First-principles data

formula  symmetry  system  theory  result
cubic WO2  Fm-3m, #225  Sc_{W}, sublattice concentration 1/8  PET-MAD-S 1.6 (machine-learned potential)  energy of substitution -6.54 eV
tetragonal CoPd4Ni4  I4/mmm, #139  -  PET-OMat-S (machine-learned potential)  bulk modulus B_0 172 GPa